Relaxed structures from a DFT study of a Ge vacancy near the interface of SiO2 on Si0.5Ge0.5(001) strained to Si

They can include metastable forms and reference structures, such as a clean host or a free molecule. Learned potentials proposed many of the starting structures, and made any amorphous part.

A periodic cell (Ge43H6O69Si89, charge -4), relaxed in r2SCAN:
207
Lattice="10.8886 0 0 0 10.8886 0 0.5626 0.159 30.5215" pbc="T T T"
O 2.864 8.161 0.133
O 8.379 2.66 0.254
Si 1.7 7.084 0.628
Si 1.328 1.26 0.744
Si 4.414 4.149 0.667
Si 3.936 9.319 0.661
Si 7.284 1.541 0.804
Si 7.503 7.362 0.783
Si 9.144 9.106 0.779
Si 9.435 3.781 0.876
Si 2.813 5.39 1.894
Si 8.309 5.5 2.021
Ge 0.141 8.228 1.998
Ge 5.62 8.232 1.982
Si 2.814 10.885 2.032
Ge 5.722 2.797 2.088
Ge 0.093 2.63 2.213
Si 8.279 10.816 2.152
Ge 4.223 1.383 3.412
Si 1.548 4.078 3.426
Ge 4.214 6.757 3.355
Si 7.031 4.16 3.513
Ge 9.709 6.784 3.469
Si 1.498 9.552 3.463
Si 6.882 9.553 3.535
Ge 9.613 1.257 3.607
Si 2.907 2.78 4.843
Si 2.875 8.178 4.786
Si 8.291 8.172 4.847
Si 8.32 2.761 4.907
Ge 0.183 5.389 4.889
Ge 5.569 5.431 4.891
Ge 5.543 10.907 4.938
Ge 0.153 10.804 4.972
Ge 1.551 1.397 6.266
Ge 6.945 1.438 6.332
Si 4.2 4.1 6.319
Si 9.653 4.078 6.301
Ge 1.585 6.809 6.264
Ge 6.97 6.822 6.314
Si 4.161 9.501 6.27
Si 9.602 9.478 6.307
Ge 0.159 2.754 7.713
Si 8.26 5.345 7.709
Si 2.939 5.498 7.735
Ge 5.488 8.14 7.733
Ge 11.029 8.159 7.679
Si 2.852 10.874 7.668
Si 8.268 10.851 7.684
Ge 5.649 2.884 7.791
Ge 4.191 1.408 9.046
Ge 9.628 1.328 9.092
Si 1.589 4.095 9.072
Ge 9.613 6.767 9.058
Si 1.522 9.52 9.07
Si 6.937 9.496 9.074
Si 6.877 4.321 9.323
Ge 4.419 6.583 9.339
Si 8.285 2.785 10.435
Si 2.902 8.158 10.404
Ge 5.544 10.88 10.447
Si 2.984 2.852 10.513
Ge 11.03 5.375 10.453
Si 8.15 8.023 10.464
Ge 11.01 10.809 10.508
Ge 6.571 6.292 11.405
Si 4.493 4.343 11.642
Ge 1.604 1.381 11.806
Ge 1.559 6.775 11.83
Si 9.517 9.403 11.767
Ge 6.913 1.414 11.86
Si 9.654 4.049 11.882
Si 4.173 9.531 11.854
Ge 5.682 8.111 13.014
Si 8.223 5.438 13.124
Si 8.198 10.774 13.144
Ge 11.091 2.718 13.232
Si 2.984 5.363 13.155
Ge 10.932 8.096 13.17
Ge 5.505 2.861 13.274
Si 2.866 10.881 13.287
Ge 9.606 1.228 14.453
Ge 4.269 6.882 14.529
Si 1.442 9.431 14.508
Si 1.623 4.088 14.592
Si 6.854 9.479 14.591
Si 7.034 4.122 14.655
Ge 9.574 6.725 14.655
Ge 4.189 1.406 14.764
Si 10.92 10.695 15.819
Si 8.359 2.638 15.917
Si 2.799 8.154 15.922
Ge 11.117 5.387 16.016
Ge 5.802 5.688 16.023
Si 8.244 8.212 16.007
Ge 5.615 10.87 16.13
Si 3.027 2.985 16.165
O 1.064 0.816 16.605
Si 10.076 3.6 17.174
Si 4.236 4.598 17.289
Si 1.829 6.556 17.332
Si 3.972 9.588 17.326
Si 9.41 9.719 17.302
Si 7.315 1.14 17.374
Si 0.798 2.005 17.661
O 2.296 2.639 17.673
Ge 6.926 7.153 17.711
O 3.072 5.619 17.887
O 8.41 10.902 17.907
H 3.083 10.514 18.09
H 9.67 3.969 18.55
O 5.022 3.971 18.598
O 6.827 1.984 18.717
O 1.119 7.167 18.692
O 9.99 8.938 18.657
Si 5.345 8.524 18.834
O 11.234 1.265 19.05
Si 6.329 3.392 19.328
O 7.553 4.461 19.438
Si 10.639 7.643 19.378
O 9.596 6.392 19.467
Si 7.998 6.033 19.596
O 5.949 9.811 19.728
O 4.775 7.514 20.042
Si 10.915 1.243 20.607
O 5.842 3.104 20.848
O 11.05 8.117 20.892
O 9.323 1.173 20.982
O 0.641 2.586 21.249
O 7.745 6.336 21.218
Si 5.641 10.391 21.196
O 0.685 10.772 21.227
O 4.647 0.776 21.274
O 3.251 2.95 21.517
Si 4.584 7.667 21.631
Si 4.725 2.336 21.698
Si 10.922 9.416 21.827
O 1.597 4.956 21.919
O 7.026 10.894 21.854
O 3.058 7.264 22.012
Si 8.59 0.234 22.085
Si 1.786 3.335 22.083
O 4.933 9.199 22.059
O 9.34 9.687 22.099
O 5.535 6.686 22.5
Si 7.038 6.117 22.648
Si 2.341 6.07 22.822
O 7.007 4.556 23.124
O 5.221 2.526 23.241
O 0.768 9.15 23.242
O 8.761 0.923 23.537
O 1.561 2.84 23.607
O 3.478 5.239 23.625
O 1.343 6.688 23.93
O 7.749 6.952 23.857
Si 6.221 3.494 24.068
H 2.025 3.27 24.332
Si 0.678 8.072 24.432
O 10.041 7.765 24.792
O 7.23 2.552 24.911
Si 8.12 1.202 24.983
O 5.359 4.345 25.149
Si 3.947 5.116 25.155
Si 8.599 7.215 25.206
O 7.217 10.806 25.436
O 1.414 8.649 25.732
O 2.774 4.222 25.838
O 4.088 6.579 25.812
O 9.359 1.459 25.99
O 8.753 5.814 26.019
O 7.952 8.357 26.168
O 5.444 8.849 26.223
Si 6.897 9.562 26.441
H 2.862 10.604 26.397
O 0.8 2.685 26.672
Si 4.566 7.663 26.922
Si 2.158 9.435 26.936
Si 10.188 2.234 27.141
Si 2.073 3.565 27.145
O 9.388 3.612 27.469
Si 9.011 5.195 27.501
O 3.253 8.38 27.544
O 3.175 2.618 27.84
O 5.333 4.162 27.911
O 6.941 10.178 27.937
O 5.444 6.839 28.008
O 1.072 9.934 28.021
O 1.658 4.769 28.119
O 5.426 1.455 28.25
O 10.238 6.032 28.172
O 10.36 1.169 28.346
O 7.639 5.364 28.325
Si 4.624 2.83 28.539
Si 6.055 5.454 28.613
Si 6.184 0.234 29.032
Si 0.608 5.533 29.093
Si 11.042 10.764 29.082
O 9.937 9.764 29.706
O 1.426 6.728 29.794
O 5.107 10.211 29.819
H 7.768 7.31 29.863
O 7.271 0.924 29.985
O 4.481 3.142 30.109
O 10.892 4.462 30.116
O 5.779 5.389 30.201
O 1.039 0.366 30.318
H 2.47 2.353 30.298

A periodic cell (Ge43H6O69Si89, charge -3, net moment 1 μB), relaxed in r2SCAN:
207
Lattice="10.8886 0 0 0 10.8886 0 0.5626 0.159 30.5215" pbc="T T T"
O 2.861 8.157 0.128
O 8.368 2.666 0.25
Si 1.695 7.081 0.614
Si 3.932 9.316 0.648
Si 1.322 1.251 0.733
Si 4.407 4.144 0.657
Si 7.278 1.541 0.791
Si 7.498 7.356 0.78
Si 9.143 9.104 0.775
Si 9.432 3.78 0.861
Si 2.804 5.389 1.886
Si 8.307 5.498 2.016
Ge 0.141 8.225 1.99
Ge 5.616 8.232 1.971
Si 2.809 10.879 2.022
Ge 5.716 2.794 2.079
Si 8.276 10.821 2.143
Ge 0.088 2.628 2.198
Ge 4.203 6.762 3.34
Ge 4.212 1.38 3.395
Si 1.53 4.079 3.415
Si 7.018 4.162 3.503
Ge 9.707 6.789 3.459
Si 1.489 9.553 3.456
Si 6.874 9.562 3.52
Ge 9.608 1.266 3.597
Si 2.884 2.767 4.819
Si 2.87 8.179 4.779
Si 8.295 8.189 4.827
Si 8.313 2.766 4.899
Ge 0.172 5.393 4.884
Ge 5.558 5.435 4.874
Ge 5.531 10.903 4.925
Ge 0.143 10.808 4.962
Ge 1.544 1.385 6.262
Ge 6.945 1.424 6.315
Si 4.181 4.083 6.276
Si 9.652 4.076 6.3
Ge 1.575 6.811 6.253
Ge 6.97 6.836 6.272
Si 4.16 9.497 6.266
Si 9.604 9.485 6.306
Ge 0.155 2.752 7.709
Ge 5.614 2.861 7.748
Si 8.255 5.38 7.679
Si 2.916 5.463 7.697
Ge 5.505 8.137 7.713
Ge 0.141 8.16 7.676
Si 2.853 10.865 7.666
Si 8.266 10.855 7.686
Ge 4.179 1.405 9.048
Ge 9.596 1.369 9.096
Si 1.584 4.084 9.072
Ge 9.614 6.77 9.057
Si 1.538 9.501 9.068
Si 6.936 9.495 9.073
Si 6.803 4.354 9.235
Ge 4.449 6.51 9.257
Ge 11.031 5.376 10.448
Si 2.936 8.114 10.419
Ge 5.548 10.884 10.442
Si 8.222 2.844 10.465
Si 2.982 2.852 10.521
Si 8.184 8.054 10.467
Ge 11.015 10.828 10.503
Si 4.488 4.351 11.644
Ge 6.697 6.407 11.572
Ge 1.609 1.377 11.808
Ge 1.565 6.759 11.838
Si 9.543 9.425 11.775
Si 4.186 9.525 11.844
Ge 6.896 1.42 11.873
Si 9.654 4.066 11.888
Ge 5.654 8.126 13.072
Si 8.209 10.787 13.144
Ge 11.089 2.712 13.234
Si 2.98 5.345 13.167
Si 8.28 5.45 13.199
Ge 10.951 8.102 13.175
Ge 5.5 2.874 13.284
Si 2.878 10.877 13.291
Ge 9.61 1.231 14.464
Si 1.458 9.432 14.516
Si 1.622 4.075 14.605
Ge 4.26 6.852 14.555
Si 6.887 9.483 14.601
Si 7.033 4.126 14.677
Ge 9.62 6.746 14.701
Ge 4.196 1.407 14.772
Si 10.931 10.698 15.825
Si 8.368 2.642 15.926
Si 2.804 8.152 15.932
Ge 11.137 5.378 16.041
Si 8.262 8.217 16.032
Ge 5.809 5.686 16.05
Ge 5.626 10.867 16.126
Si 3.029 2.978 16.18
O 1.074 0.832 16.593
Si 10.081 3.599 17.193
Si 4.239 4.591 17.309
Si 3.985 9.59 17.324
Si 9.427 9.727 17.321
Si 7.323 1.142 17.38
Si 1.839 6.556 17.352
Si 0.803 2 17.674
O 2.299 2.637 17.686
Ge 6.934 7.157 17.725
O 3.081 5.621 17.898
O 8.421 10.911 17.908
H 3.091 10.528 18.065
O 5.022 3.964 18.613
H 9.669 3.97 18.564
O 6.823 1.984 18.711
O 1.125 7.175 18.7
O 10.002 8.944 18.669
Si 5.349 8.531 18.845
O 11.232 1.24 19.045
Si 6.333 3.388 19.341
O 7.556 4.46 19.43
Si 10.645 7.646 19.395
O 9.602 6.394 19.464
Si 8.008 6.026 19.606
O 5.951 9.818 19.728
O 4.772 7.519 20.038
Si 10.924 1.236 20.61
O 5.857 3.095 20.858
O 11.053 8.115 20.906
O 9.332 1.173 20.985
O 0.658 2.587 21.223
O 7.751 6.329 21.22
Si 5.645 10.393 21.203
O 0.694 10.768 21.232
O 4.649 0.775 21.278
O 3.263 2.958 21.513
Si 4.582 7.666 21.632
Si 4.73 2.334 21.707
Si 10.928 9.418 21.842
O 1.599 4.957 21.913
O 7.034 10.895 21.851
O 3.057 7.265 22.009
Si 8.596 0.237 22.091
Si 1.792 3.336 22.074
O 4.94 9.196 22.058
O 9.346 9.691 22.106
O 5.535 6.677 22.487
Si 7.037 6.112 22.651
Si 2.342 6.069 22.821
O 7.007 4.552 23.126
O 5.223 2.522 23.249
O 0.774 9.15 23.255
O 8.761 0.93 23.54
O 1.558 2.832 23.592
O 3.481 5.239 23.622
O 1.345 6.685 23.931
O 7.74 6.954 23.857
Si 6.222 3.494 24.076
H 2.019 3.257 24.322
Si 0.677 8.065 24.438
O 10.037 7.754 24.785
O 7.23 2.553 24.921
Si 8.117 1.201 24.986
O 5.359 4.348 25.153
Si 3.944 5.114 25.153
Si 8.595 7.212 25.204
O 7.213 10.803 25.431
O 1.402 8.635 25.747
O 2.771 4.215 25.83
O 4.078 6.575 25.817
O 9.354 1.45 25.998
O 8.742 5.809 26.016
O 7.953 8.355 26.168
O 5.443 8.844 26.217
Si 6.894 9.558 26.433
H 2.848 10.602 26.391
O 0.793 2.683 26.671
Si 4.562 7.662 26.919
Si 2.153 9.432 26.938
Si 10.182 2.232 27.142
Si 2.068 3.563 27.136
O 9.383 3.609 27.473
Si 9.002 5.191 27.496
O 3.255 8.385 27.547
O 3.166 2.617 27.84
O 5.325 4.163 27.911
O 6.936 10.175 27.932
O 5.438 6.841 28.011
O 1.073 9.931 28.032
O 1.654 4.771 28.109
O 5.42 1.456 28.245
O 10.228 6.032 28.169
O 7.633 5.363 28.328
O 10.359 1.172 28.354
Si 4.615 2.829 28.532
Si 6.049 5.455 28.609
Si 6.178 0.232 29.019
Si 0.602 5.533 29.079
Si 11.035 10.761 29.081
O 9.926 9.761 29.705
O 1.418 6.728 29.788
O 5.101 10.213 29.813
H 7.762 7.306 29.863
O 7.264 0.918 29.983
O 4.471 3.137 30.106
O 10.894 4.464 30.112
O 5.771 5.388 30.2
O 1.019 0.352 30.334
H 2.461 2.338 30.28

A periodic cell (Ge43H6O69Si89, charge -3, net moment 1 μB), relaxed in r2SCAN:
207
Lattice="10.8886 0 0 0 10.8886 0 0.5626 0.159 30.5215" pbc="T T T"
O 2.859 8.158 0.133
O 8.373 2.662 0.255
Si 1.693 7.081 0.618
Si 1.324 1.247 0.736
Si 4.406 4.145 0.66
Si 3.933 9.314 0.651
Si 7.279 1.539 0.792
Si 7.505 7.355 0.774
Si 9.145 9.105 0.769
Si 9.437 3.778 0.864
Si 2.803 5.39 1.891
Si 8.31 5.498 2.015
Ge 0.138 8.226 1.993
Ge 5.62 8.224 1.965
Si 2.81 10.874 2.027
Ge 5.72 2.796 2.08
Si 8.277 10.817 2.141
Ge 0.094 2.625 2.201
Ge 4.203 6.763 3.339
Ge 4.215 1.383 3.395
Si 1.531 4.078 3.421
Si 7.022 4.166 3.5
Ge 9.709 6.786 3.465
Si 6.877 9.549 3.514
Si 1.487 9.551 3.461
Ge 9.609 1.262 3.595
Si 2.886 2.767 4.824
Si 2.866 8.173 4.78
Si 8.298 8.186 4.834
Si 8.315 2.769 4.89
Ge 0.185 5.396 4.892
Ge 5.56 5.438 4.87
Ge 5.536 10.902 4.91
Ge 0.14 10.804 4.965
Ge 1.544 1.384 6.261
Ge 6.961 1.409 6.294
Si 4.191 4.086 6.276
Si 9.663 4.068 6.293
Ge 1.572 6.822 6.275
Ge 6.97 6.827 6.28
Si 4.153 9.507 6.251
Si 9.608 9.478 6.315
Ge 0.157 2.742 7.71
Ge 5.596 2.803 7.711
Si 2.906 5.446 7.703
Si 8.301 5.394 7.671
Ge 10.997 8.142 7.711
Ge 5.56 8.22 7.689
Si 2.833 10.852 7.665
Si 8.274 10.853 7.684
Ge 4.173 1.375 9.043
Ge 9.633 1.327 9.101
Si 1.55 4.098 9.086
Si 6.94 4.163 9.143
Ge 9.539 6.816 9.131
Si 1.503 9.515 9.081
Si 6.985 9.508 9.111
Ge 4.304 6.746 9.169
Ge 5.549 10.878 10.447
Si 2.926 2.796 10.489
Si 8.29 2.762 10.471
Ge 10.995 5.397 10.461
Si 2.886 8.192 10.459
Ge 10.98 10.783 10.53
Si 7.957 7.938 10.592
Ge 5.991 5.75 10.746
Si 9.455 9.366 11.745
Ge 1.573 1.353 11.827
Si 4.345 4.184 11.78
Ge 1.539 6.776 11.848
Ge 6.909 1.395 11.881
Si 9.587 4.12 11.9
Si 4.258 9.489 11.882
Ge 5.908 8.03 12.956
Ge 11.061 2.748 13.241
Si 2.968 5.417 13.221
Si 8.123 5.539 13.158
Ge 10.903 8.106 13.175
Si 8.205 10.764 13.163
Ge 5.547 2.823 13.345
Si 2.887 10.85 13.302
Ge 9.604 1.233 14.461
Ge 4.361 6.924 14.508
Si 1.441 9.417 14.516
Si 1.612 4.096 14.611
Si 6.857 9.49 14.623
Si 7.05 4.151 14.696
Ge 9.566 6.727 14.683
Ge 4.178 1.392 14.791
Si 10.93 10.703 15.827
Si 8.367 2.636 15.934
Si 2.826 8.145 15.905
Ge 11.121 5.397 16.041
Si 8.263 8.235 16.036
Ge 5.807 5.701 16.062
Si 3.027 2.994 16.181
Ge 5.617 10.878 16.159
O 1.076 0.846 16.58
Si 10.081 3.604 17.192
Si 4.239 4.605 17.315
Si 1.842 6.566 17.342
Si 3.965 9.586 17.33
Si 9.428 9.736 17.332
Si 7.324 1.148 17.399
Si 0.804 2.005 17.67
O 2.301 2.644 17.683
Ge 6.941 7.171 17.729
O 3.071 5.621 17.906
O 8.417 10.912 17.928
H 3.057 10.504 18.08
O 5.025 3.969 18.614
H 9.673 3.977 18.565
O 6.836 1.997 18.731
O 1.132 7.193 18.689
O 10.01 8.962 18.682
Si 5.344 8.534 18.845
O 11.238 1.238 19.039
Si 6.338 3.404 19.347
O 7.56 4.477 19.436
Si 10.655 7.659 19.396
O 9.61 6.408 19.469
Si 8.014 6.044 19.61
O 5.942 9.828 19.723
O 4.773 7.524 20.044
Si 10.93 1.243 20.604
O 5.859 3.116 20.865
O 11.07 8.124 20.907
O 9.34 1.182 20.985
O 0.664 2.599 21.208
O 7.758 6.344 21.226
Si 5.647 10.403 21.199
O 0.703 10.78 21.236
O 4.656 0.789 21.28
O 3.266 2.97 21.511
Si 4.586 7.676 21.636
Si 4.733 2.348 21.708
Si 10.938 9.426 21.842
O 7.04 10.899 21.842
O 1.603 4.969 21.908
O 3.061 7.276 22.016
Si 8.602 0.242 22.085
Si 1.794 3.347 22.066
O 4.944 9.207 22.059
O 9.355 9.697 22.103
O 5.539 6.689 22.494
Si 7.042 6.123 22.655
Si 2.344 6.077 22.82
O 7.012 4.563 23.13
O 5.223 2.536 23.252
O 0.777 9.16 23.259
O 8.759 0.933 23.538
O 1.552 2.842 23.584
O 3.48 5.244 23.624
O 1.344 6.691 23.93
O 7.745 6.963 23.863
Si 6.224 3.505 24.077
H 2.019 3.262 24.313
Si 0.68 8.072 24.44
O 10.042 7.761 24.794
O 7.231 2.56 24.921
Si 8.116 1.206 24.983
O 5.363 4.359 25.155
Si 3.945 5.119 25.154
Si 8.599 7.22 25.209
O 7.211 10.809 25.434
O 1.409 8.639 25.749
O 2.776 4.214 25.833
O 4.074 6.579 25.822
O 9.352 1.454 25.997
O 8.743 5.818 26.024
O 7.957 8.364 26.173
O 5.445 8.845 26.218
Si 6.894 9.563 26.434
H 2.854 10.608 26.392
O 0.792 2.686 26.668
Si 4.563 7.666 26.922
Si 2.158 9.438 26.938
Si 10.182 2.235 27.14
Si 2.066 3.567 27.135
O 9.385 3.613 27.475
Si 8.999 5.194 27.501
O 3.259 8.392 27.553
O 3.159 2.62 27.849
O 5.319 4.165 27.916
O 6.933 10.179 27.934
O 5.439 6.843 28.014
O 1.08 9.939 28.032
O 1.649 4.776 28.106
O 5.414 1.457 28.25
O 10.222 6.035 28.182
O 7.629 5.358 28.333
O 10.36 1.175 28.353
Si 4.609 2.83 28.536
Si 6.045 5.455 28.612
Si 6.175 0.235 29.021
Si 0.601 5.533 29.082
Si 11.037 10.765 29.079
O 9.929 9.76 29.7
O 1.418 6.726 29.793
O 5.101 10.214 29.819
H 7.773 7.298 29.857
O 7.262 0.923 29.983
O 4.469 3.137 30.112
O 10.9 4.46 30.116
O 5.767 5.39 30.204
O 1.012 0.354 30.34
H 2.467 2.33 30.282

A periodic cell (Ge43H6O69Si89, charge -2), relaxed in r2SCAN:
207
Lattice="10.8886 0 0 0 10.8886 0 0.5626 0.159 30.5215" pbc="T T T"
O 2.837 8.173 0.141
O 8.332 2.695 0.256
Si 1.668 7.097 0.613
Si 3.906 9.338 0.648
Si 1.287 1.282 0.745
Si 4.371 4.151 0.665
Si 7.248 1.563 0.793
Si 7.465 7.391 0.802
Si 9.118 9.134 0.789
Si 9.399 3.806 0.866
Si 2.759 5.401 1.898
Si 2.784 0.017 2.019
Si 8.276 5.526 2.026
Ge 0.115 8.244 1.99
Ge 5.584 8.27 1.994
Ge 5.69 2.816 2.09
Ge 0.041 2.649 2.215
Si 8.246 10.854 2.157
Ge 4.177 6.771 3.333
Ge 4.176 1.41 3.398
Si 1.465 4.106 3.442
Si 1.461 9.578 3.446
Si 6.985 4.19 3.512
Ge 9.679 6.822 3.466
Si 6.839 9.612 3.544
Ge 9.562 1.302 3.626
Si 2.84 2.789 4.817
Si 2.844 8.192 4.752
Si 8.268 8.225 4.827
Si 8.27 2.811 4.933
Ge 10.973 5.408 4.93
Ge 5.523 5.457 4.883
Ge 5.507 0.09 4.955
Ge 0.113 10.83 4.953
Ge 1.536 6.84 6.229
Si 4.12 9.528 6.227
Ge 1.492 1.413 6.258
Si 4.165 4.069 6.272
Ge 6.977 6.838 6.265
Si 9.572 9.527 6.306
Ge 6.887 1.531 6.392
Si 9.518 4.144 6.396
Si 2.867 5.45 7.64
Ge 5.535 8.212 7.636
Si 2.811 10.865 7.632
Ge 10.983 2.789 7.696
Ge 11.001 8.177 7.653
Si 8.243 10.92 7.684
Si 8.039 5.367 7.849
Ge 5.603 3.022 7.893
Ge 4.184 1.37 8.974
Ge 9.613 6.742 9.003
Si 1.525 9.496 9.035
Ge 9.509 1.474 9.116
Si 1.562 4.078 9.052
Ge 4.447 6.564 9.062
Si 6.942 9.528 9.057
Si 6.304 4.695 9.813
Si 2.928 2.739 10.439
Ge 11.021 5.365 10.433
Si 2.963 8.093 10.384
Si 8.293 8.125 10.397
Ge 5.554 10.896 10.427
Si 8.086 2.957 10.534
Ge 11.001 10.865 10.456
Si 4.504 4.08 11.601
Ge 6.972 6.519 11.607
Ge 1.605 1.324 11.818
Ge 1.606 6.721 11.79
Si 9.621 9.437 11.78
Si 4.216 9.499 11.803
Ge 6.944 1.362 11.889
Si 9.683 4.029 11.89
Ge 5.666 8.089 13.034
Si 3.079 5.33 13.076
Ge 11.122 2.681 13.235
Si 8.373 5.412 13.239
Ge 11.019 8.073 13.152
Si 8.269 10.749 13.154
Ge 5.556 2.767 13.324
Si 2.91 10.826 13.274
Ge 9.647 1.208 14.478
Si 1.72 4.036 14.538
Ge 4.316 6.799 14.532
Si 1.497 9.402 14.515
Si 6.95 9.421 14.573
Si 7.056 4.106 14.675
Ge 9.695 6.743 14.708
Ge 4.211 1.34 14.783
Si 10.972 10.671 15.829
Si 8.399 2.628 15.921
Si 2.854 8.108 15.901
Ge 0.338 5.34 15.978
Si 8.306 8.178 16.04
Ge 5.85 5.664 16.057
Ge 5.678 10.808 16.095
Si 3.077 2.944 16.172
O 1.115 0.805 16.594
Si 10.134 3.588 17.148
Si 4.281 4.56 17.308
Si 1.879 6.526 17.336
Si 4.034 9.543 17.294
Si 9.463 9.703 17.32
Si 7.357 1.117 17.367
Si 0.831 1.977 17.67
O 2.323 2.63 17.664
Ge 6.976 7.126 17.737
O 3.116 5.587 17.883
O 8.457 10.891 17.891
H 3.123 10.493 17.995
H 9.744 4.036 18.5
O 5.068 3.946 18.607
O 6.839 1.951 18.689
O 1.145 7.148 18.664
O 10.03 8.916 18.66
Si 5.378 8.508 18.847
O 0.36 1.232 19.038
Si 6.373 3.357 19.341
O 7.609 4.417 19.416
Si 10.679 7.623 19.393
O 9.635 6.371 19.466
Si 8.047 5.986 19.618
O 5.966 9.807 19.71
O 4.781 7.502 20.024
Si 10.95 1.227 20.611
O 5.896 3.067 20.853
O 11.095 8.104 20.892
O 9.359 1.167 20.986
O 0.693 2.578 21.207
O 7.772 6.294 21.218
Si 5.663 10.382 21.192
O 0.72 10.755 21.222
O 4.668 0.765 21.264
O 3.294 2.962 21.484
Si 4.592 7.651 21.623
Si 4.751 2.323 21.701
Si 10.952 9.405 21.836
O 7.056 10.881 21.828
O 1.617 4.947 21.917
O 3.068 7.252 22
O 4.957 9.182 22.038
Si 8.617 0.223 22.086
Si 1.825 3.328 22.066
O 9.367 9.675 22.079
O 5.549 6.661 22.465
Si 7.048 6.097 22.654
Si 2.355 6.062 22.828
O 7.011 4.54 23.129
O 5.23 2.514 23.243
O 0.779 9.137 23.256
O 8.771 0.903 23.541
O 1.604 2.802 23.578
O 3.495 5.236 23.629
O 1.359 6.683 23.934
O 7.74 6.95 23.853
Si 6.224 3.483 24.08
H 2.043 3.235 24.317
Si 0.675 8.055 24.445
O 10.035 7.732 24.781
O 7.237 2.541 24.912
Si 8.121 1.188 24.985
O 5.36 4.332 25.159
Si 3.949 5.108 25.165
Si 8.588 7.209 25.208
O 7.209 10.798 25.431
O 2.769 4.215 25.839
O 4.083 6.569 25.827
O 1.383 8.633 25.759
O 9.352 1.443 26.001
O 8.715 5.808 26.027
O 7.951 8.358 26.168
O 5.437 8.843 26.224
Si 6.888 9.558 26.437
H 2.825 10.606 26.398
O 0.777 2.696 26.67
Si 4.554 7.665 26.927
Si 2.137 9.433 26.947
Si 10.17 2.237 27.143
Si 2.052 3.571 27.142
O 9.361 3.609 27.48
Si 8.977 5.191 27.507
O 3.244 8.387 27.551
O 3.141 2.621 27.858
O 5.298 4.173 27.928
O 6.924 10.182 27.936
O 5.426 6.851 28.029
O 1.062 9.931 28.049
O 1.635 4.777 28.117
O 10.203 6.034 28.178
O 5.405 1.465 28.251
O 10.351 1.183 28.361
O 7.614 5.362 28.352
Si 4.593 2.834 28.542
Si 6.028 5.462 28.625
Si 6.163 0.241 29.019
Si 0.582 5.542 29.081
Si 11.024 10.773 29.088
O 9.909 9.784 29.724
O 1.396 6.742 29.791
O 5.085 10.222 29.817
H 7.718 7.336 29.887
O 7.242 0.928 29.993
O 4.451 3.134 30.121
O 10.878 4.484 30.131
O 5.738 5.397 30.218
O 1.006 0.37 30.345
H 2.411 2.394 30.308
